scandium copper gallium oxide ScCu2GaO4 (C2/m, #12), at the lattice parameters of ScCu2AlO4 / r2SCAN meta-GGA / theoretical direct gap E_g,dir: 1.907 eV